First-principles data

Compound, Method, Remark, Result
MgAl2Se4 on SnS2, HSE06 with r²SCAN's spin-orbit shift, "unreliable, as it has next to no gap", calculated band gap Eg of the bottom layer 2.46 eV; calculated band gap Eg of the top layer 2.10 eV
junction between In0.3125Al0.5Ga0.1875As and In0.6875Al0.25Ga0.0625As0.9375P0.0625 (substrate: InP(001)), HSE06 + SOC, -, conduction band offset Ec(second layer) − Ec(first layer) -0.340 eV; valence band offset Ev(first layer) − Ev(second layer) -0.0863 eV; calculated band gap Eg of the first layer 1.40 eV; calculated band gap Eg of the second layer 0.972 eV
I41/amd ScVO4(101) on Fd-3m Si(110), r²SCAN+rVV10, -, work per unit area to separate the interface into two free surfaces 1.12 J m-2; shortest nearest-neighbour distance across the interface 1.72 angstrom; interface dipole (ID) -1.16 eV
"C2/m Ga4GeO8(20-1) on top of P6_3mc MgTe(11-20), fit 4", r²SCAN+rVV10 with HSE06 band edges, -, valence band offset Ev(film) − Ev(substrate) -2.55 eV; conduction band offset Ec(film) − Ec(substrate) -1.41 eV
P-3m1 Sb2Te(0001)/R-3m RbPrSe2(0001) interface, r²SCAN+rVV10, -, shortest nearest-neighbour distance across the interface 3.81 angstrom; interface dipole (ID) 2.41 eV
P2/c YTaO4(010)/Cmcm La3TaO7(110) interface, r²SCAN+rVV10, -, work per unit area to separate the interface into two free surfaces 1.05 J m-2; shortest nearest-neighbour distance across the interface 2.10 angstrom; interface dipole (ID) 0.876 eV
P4/mbm V3B2(201)/Fm-3m Fe3Si(110) interface, r²SCAN+rVV10, -, work per unit area to separate the interface into two free surfaces 5.24 J m-2; shortest nearest-neighbour distance across the interface 2.03 angstrom; interfacial contact potential -0.244 eV
Ru(0001)/tetragonal zirconia-structured HfO2(101) interface, r²SCAN+rVV10, -, interfacial distance 1.59 angstrom
Fm-3m Li2S(111) on Pnma Sr2Si(100), r²SCAN+rVV10 with HSE06 band edges, -, valence band offset Ev(film) − Ev(substrate) -3.08 eV; conduction band offset Ec(film) − Ec(substrate) 0.451 eV
R-3m B6As(01-12) on C2/c BiVO4(11-1), r²SCAN+rVV10, -, work per unit area to separate the interface into two free surfaces 2.21 J m-2; shortest nearest-neighbour distance across the interface 1.40 angstrom; interface dipole (ID) 1.32 eV
P6_3/mmc NbSe2(0001)/R3m MoS2(0001) interface, r²SCAN+rVV10, this method failed a lab check: work of separation, work per unit area to separate the interface into two free surfaces 0.315 J m-2
P-31c Ti6O(0001)/Pm-3m Ni3Ge(111) interface, r²SCAN+rVV10, -, work per unit area to separate the interface into two free surfaces 4.93 J m-2; shortest nearest-neighbour distance across the interface 2.36 angstrom; interfacial contact potential -0.237 eV